{"compound": "YCu2Ge2", "space_group": "I4/mmm, No. 139", "method": "r²SCAN+rVV10", "compression modulus [GPa]": 115}